Computed values

tetragonal NiMgGe (P4/nmm, no. 129), on the lattice of NiAlGe; HSE06; computed bandgap: 0.00 eV
trigonal Ca3FeNb2O9 (P-3m1, no. 164); PBEsol; computed bandgap: 0.00 eV
InGaAl2N4 (I-42m), +2.4% biaxial strain in the (001) plane, other dimensions held; r2SCAN; computed bandgap: 2.13 eV
tetragonal Cs4TlCl5 (I4, no. 79); HISS+SOC; computed bandgap: 5.19 eV
monoclinic Ba2CdGa2O6 (C2/m, no. 12); r2SCAN+D3(BJ)-ATM; computed bandgap: 2.30 eV
CdBe4S2Se3 (Imm2), +3% uniaxial strain along [010]; r2SCAN; computed bandgap: 2.59 eV
monoclinic scandium(III) selenide (P21/m, no. 11); SCAN+rVV10; computed bandgap: 1.27 eV; vs experimental value: Sc2Se3 (Fddd): band gap = 2.13 eV
cubic ScHfMo4 (F-43m, no. 216), at 5 GPa; HISS; computed bandgap: 0.00 eV
tetragonal Al2SiTe (I-42d, no. 122); DD-r2SCANH; computed bandgap: 1.72 eV
tetragonal LaRh2B2O (I4/mmm, no. 139); PBEsol; computed bandgap: 0.00 eV
orthorhombic cobalt sulfarsenide (Pmn21, no. 31), +2.4% shear strain between [010] and [001]; PBEsol; computed bandgap: 0.00 eV; vs experimental value: unstrained CoAsS (cobaltite, Pca21): band gap = 0.75 eV (298 K)
orthorhombic ordered PbSnS0.5Se1.5 (Pmm2, no. 25); PBEsol; computed bandgap: 0.00 eV
LaYO3 (P-3m1), at 7.5 GPa; HSE06; computed bandgap: 5.48 eV
Sb2O5 (Fdd2), +1% biaxial strain in the (001) plane; CAM-B3LYP+SOC; computed bandgap: 5.54 eV; vs experimental value: Sb2O5 (phase not stated): band gap = 3.0 eV (anodic passive film on the metal)
Al2Ga2P2AsSb (Pmm2); HISS; computed bandgap: 1.49 eV
monoclinic indium niobate (C2/m, no. 12), on the lattice of GaNbO4; HISS; computed bandgap: 6.00 eV
monoclinic Au3CuAg2 (C2/m, no. 12), +3% uniaxial strain along [010], other dimensions held; PBEsol; computed bandgap: 0.00 eV
rhombohedral ordered K0.5Li0.5NbO3 (R3m, no. 160); M11-L; computed bandgap: 2.97 eV
tetragonal Ag2HgGeS4 (I-42m, no. 121), -2% biaxial strain in the (001) plane; HSE06; computed bandgap: 1.36 eV
rhombohedral Li7TaO6 (R3, no. 146); r2SCAN50+SOC; computed bandgap: 9.46 eV
tetragonal TaTiN (P4/nmm, no. 129); HISS+SOC; computed bandgap: 0.00 eV
trigonal antimony triselenide (P-3m1, no. 164); HSE06+D3; computed bandgap: 0.57 eV; vs experimental value: Sb2Se3 (phase not stated): band gap = 1.2 eV (direct, approximate)
tetragonal Sr2HFCl2 (P-4m2, no. 115); HSE06; computed bandgap: 5.59 eV
tetragonal MgHfN2 (I41/amd, no. 141); HSE06; computed bandgap: 1.80 eV
tetragonal V2Ir3 (I4/mmm, no. 139); r2SCAN; computed bandgap: 0.00 eV
triclinic LiSrCuCl3F3 (P1, no. 1); r2SCAN (remark: not the ground state); computed bandgap: 0.58 eV
cubic CoAl2 (Fm-3m, no. 225), on the lattice of PtAl2; LDA; computed bandgap: 0.00 eV
BN (Fmm2); HSE06; computed bandgap: 4.68 eV; vs experimental value: BN (hexagonal, P63/mmc): band gap = 5.9 eV
trigonal Ba2CaTe3 (P-3m1, no. 164); r2SCAN; computed bandgap: 1.88 eV
LaCuSi2 (R-3m); HSE06; computed bandgap: 0.00 eV
rhombohedral ordered Cd0.4Hg0.6Te (R3m, no. 160), -2% biaxial strain in the (0001) plane; HSE06; computed bandgap: 0.42 eV
CsRb5Au2Br4 (C2/m), -1% biaxial strain in the (001) plane; DSH+SOC; computed bandgap: 4.76 eV